{"compound": "rutile TiO2 with 1 Ti replaced by Ce in a supercell of 16 formula units", "system": "stress-free, space group Cm, the ideal rutile cell's axes a ≤ b", "method": "r2SCAN+rVV10", "remark": "not checked against measurements; the rutile cell can't hold a distortion that may lower it; functionals disagree on how polar it is; the cell is polar, so this may be a frozen ferroelectric's response; undoped rutile TiO2 comes out much too soft; includes local shifts around the defects", "ionic polarization from formal charges [μC/cm²]": 5.6}
{"compound": "perovskite SrZrO3 with 2 Nd for Sr and 1 Sr vacancy in 8 formula units", "system": "lowest arrangement found, stress-free, space group Pm, pseudocubic axes a ≤ b ≤ c", "method": "DFT (PBEsol)", "remark": "not checked against measurements; the cell is polar, so this may be a frozen ferroelectric's response; includes local shifts around the defects", "ionic polarization from formal charges [μC/cm²]": 10.7}
{"compound": "perovskite SrZrO3 supercell of 8 formula units with 1 Sr vacancy and 1 O vacancy", "system": "cell relaxed to zero stress, most favorable configuration found, in space group Pm, pseudocubic coordinate system with a ≤ b ≤ c", "method": "DFT (PBEsol)", "remark": "not checked against measurements; the cell is polar, so this may be a frozen ferroelectric's response; includes local shifts around the defects", "ionic polarization from formal charges [μC/cm²]": 7.1}
{"compound": "Zn-substituted BaTiO3 perovskite (1 Zn replacing Ti, 1 O vacancy, 8-f.u. cell)", "system": "most favorable arrangement found, cell and ions relaxed, space group Cm (No. 8), referred to pseudo-cubic axes a ≤ b ≤ c", "method": "r2SCAN+rVV10", "remark": "not checked against measurements; the cell is polar, so this may be a frozen ferroelectric's response; includes local shifts around the defects", "ionic polarization from formal charges [μC/cm²]": 13.4}